Calculated properties

Compound  Symmetry  Method  Volume [Å^3/atom]
HfMo5  P4/mmm  PET-OMat-S (machine-learned potential)  16.5